First-principles data

At the r2SCAN with HSE06 band edges level, Ba$_2$SrSeO$_6$ [Fm-3m, #225] (remark: only lower bounds) shows a p-type doping limit above the VBM of 1.17 eV and an n-type pinning energy below the conduction band minimum of 1.95 eV. At the r2SCAN with HSE06 band edges level, Bi$_2$Mo$_3$O$_{12}$ [P2$_1$/c, #14] shows a p-type doping limit above the VBM of 1.83 eV and an n-type pinning energy below the conduction band minimum of 0.73 eV. According to r2SCAN with HSE06 band edges, ternary skutterudite Ge$_3$Ir$_2$S$_3$ has a p-type doping limit above the VBM of -1.10 eV and an n-type pinning energy below the conduction band minimum of 0.52 eV. At the r2SCAN+rVV10 with HSE06 band edges level, BiIn$_2$GaS$_6$ [P2$_1$/m, #11] shows a p-type doping limit above the VBM of 0.81 eV and an n-type pinning energy below the conduction band minimum of 0.32 eV. At the r2SCAN with HSE06 band edges level, Ca$_4$AsPO [I4mm, #107] shows a p-type doping limit above the VBM of -0.15 eV and an n-type pinning energy below the conduction band minimum of -0.28 eV. According to r2SCAN+rVV10 with HSE06 band edges, Y$_2$Te$_3$ [R-3m, #166] has a p-type doping limit above the VBM of 0.40 eV and an n-type pinning energy below the conduction band minimum of -0.14 eV. According to r2SCAN with HSE06 band edges, wurtzite-stannite Cu$_2$MgSiSe$_4$ has a p-type doping limit above the VBM of 0.09 eV and an n-type pinning energy below the conduction band minimum of 1.26 eV. At the r2SCAN with HSE06 band edges level, Ag2BeGeSe4 [I-4] shows a p-type doping limit above the VBM of 0.08 eV and an n-type pinning energy below the conduction band minimum of 0.55 eV.